DFT results

## hexagonal gallium(III) nitride, Mg_{Ga}–Vac_{Ga} center, μ_tot(q = -1) = 3 μB, μ_tot(q = -2) = 2 μB
HSE06 + one-dimensional multiphonon theory results
remark: the spin is unsure; the pair isn't bound at some charges; from an extrapolated curve; other routes probably dominate; such values missed their lab check badly, and real capture can be far faster
direct multiphonon capture cross-section at 300 K (electron capture at charge -1): 2.6e-23 cm²
direct multiphonon capture cross-section at 150 K (electron capture at charge -1): 2.6e-24 cm²
direct multiphonon capture cross-section at 450 K (electron capture at charge -1): 1.7e-22 cm²
direct multiphonon capture coefficient at 300 K (electron capture at charge -1): 6.7e-16 cm³/s
activation energy of the capture cross-section near 300 K (electron capture at charge -1): 0.11 eV

## hafnium zirconate [Pc, monoclinic], Vac_{O}–Vac_{O} center, on the O site with 2 Hf + 1 Zr neighbours at a mean 2.11 Å and the O site with 2 Hf + 2 Zr neighbours at a mean 2.19 Å, net spin 0 μB at charge +2 and 1 μB at charge +1
HSE06 + one-dimensional multiphonon theory results
remark: from an extrapolated curve; near or past the s-wave limit, so it only shows fast capture; such values missed their lab check badly, and real capture can be far faster
direct multiphonon capture cross-section at 300 K (electron capture at charge +2): 1.9e-14 cm²
direct multiphonon capture cross-section at 150 K (electron capture at charge +2): 1.9e-14 cm²
direct multiphonon capture cross-section at 450 K (electron capture at charge +2): 2e-14 cm²
direct multiphonon capture coefficient at 300 K (electron capture at charge +2): 1.6e-07 cm³/s
activation energy of the capture cross-section near 300 K (electron capture at charge +2): 0.00 eV